DFT results

Compound	Case	Functional	Remark	Thermodynamic charge transition level ε(+2/+1) referenced to the In0.5Ga0.5As valence band maximum [eV]	Thermodynamic charge transition level ε(+2/0) referenced to the In0.5Ga0.5As valence band maximum [eV]
oxygen vacancy near the interface of (110)-oriented In0.5Ga0.5As with Al2O3	2.5 Å into the amorphous Al2O3 from interface 2, the lower (110) face of In0.5Ga0.5As against Al2O3, at a site bonded to 3 Al	r2SCAN meta-GGA	one site in one model; one charge is only metastable; includes a wider rearrangement of the stack; not converged with the cell's size; a lower structure may be missing; the same calculation in HSE06 missed its lab check	0.61	-0.07